Task: estimate the SCAN result for TiNb$_{2}$Al$_{9}$ (C2/m, monoclinic).
Answer: density of electronic states g(E) within roughly 0.4 eV on either side of the Fermi level 0.263 states/eV per atom

Task: estimate the rVV10 result for TaSiC$_{2}$ (P3m1, trigonal).
Answer: density of electronic states g(E) within roughly 0.4 eV on either side of the Fermi level 0.357 states/eV per atom

Task: estimate the r2SCAN+SOC result for NaTh$_{3}$ (Pm$\bar{3}$m, cubic) (remark: doubtful).
Answer: density of electronic states g(E) within roughly 0.4 eV on either side of the Fermi level 1.303 states/eV per atom

Q: What does PBEsol give for a neutral Fe-on-Al antisite defect in Heusler CrFe$_{2}$Al (32-atom simulation cell) (remark: doubtful)?
A: The density of electronic states g(E) within roughly 0.4 eV on either side of the Fermi level is 1.009 states/eV per atom, the spin polarization near E$_{F}$ is 9.27 %, the net spin magnetic moment per cell is 6.208 μB and the largest local magnetic moment (spin contribution) is 2.438 μB.

Q: What does r²SCAN give for TaGe2 (P6222)?
A: The density of electronic states g(E) within roughly 0.4 eV on either side of the Fermi level is 0.299 states/eV per atom.

Q: What does TPSS give for a neutral Co-on-Cu antisite defect (next to 8 Al and 3 Co) in CoAgCu$_{2}$Al$_{6}$ (P3m1, trigonal) (30-atom simulation cell)?
A: The density of electronic states g(E) within roughly 0.4 eV on either side of the Fermi level is 0.244 states/eV per atom.

Q: What does LDA give for AuInSn (Amm2)?
A: The density of electronic states g(E) within roughly 0.4 eV on either side of the Fermi level is 0.392 states/eV per atom.

Q: What does r²SCAN give for P incorporated on the Si sublattice (site 3 of 5) in SnSi$_{5}$ (P$\bar{3}$m1, trigonal) (2.5% P substitution)?
A: The density of electronic states g(E) within roughly 0.4 eV on either side of the Fermi level is 0.102 states/eV per atom.

Task: estimate the LDA result for a neutral Y vacancy in Y3TlP4 (Pm-3m) (32-atom cell).
Answer: density of electronic states g(E) within roughly 0.4 eV on either side of the Fermi level 0.267 states/eV per atom

Task: estimate the r²SCAN result for N substituting for C (site 5 of 5) in Sn6C5Ge (P3m1) (1 in 15).
Answer: density of electronic states g(E) within roughly 0.4 eV on either side of the Fermi level 0.213 states/eV per atom

Task: estimate the r²SCAN result for Ag incorporated on the Ru sublattice (site 3 of 4) in Ru$_{3}$Pt (P$\bar{6}$m2, hexagonal) (-1% equibiaxial strain parallel to (0001), Ag doping level 16.7%).
Answer: density of electronic states g(E) within roughly 0.4 eV on either side of the Fermi level 1.012 states/eV per atom

Q: What does LDA give for N substituting for C (next to 2 C and 2 Si) in SiC (Cm) (1 in 15)?
A: The density of electronic states g(E) within roughly 0.4 eV on either side of the Fermi level is 0.145 states/eV per atom.

Task: estimate the PBE result for a nanosheet of SrHfSe$_{6}$ (remark: doubtful).
Answer: density of electronic states g(E) within roughly 0.4 eV on either side of the Fermi level 0.376 states/eV per atom

Q: What does PBEsol give for Ti$_{3}$Co$_{3}$Si$_{2}$Ge (P$\bar{6}$, hexagonal)?
A: The density of electronic states g(E) within roughly 0.4 eV on either side of the Fermi level is 0.748 states/eV per atom and the largest local magnetic moment (spin contribution) is 0.000 μB.

Q: What does PBEsol give for TiNi$_{2}$Al$_{3}$ (P$\bar{3}$m1, trigonal)?
A: The density of electronic states g(E) within roughly 0.4 eV on either side of the Fermi level is 0.770 states/eV per atom.

Q: What does BLYP give for substitutional Si in simple cubic Ge (1 out of 32)?
A: The density of electronic states g(E) within roughly 0.4 eV on either side of the Fermi level is 0.453 states/eV per atom.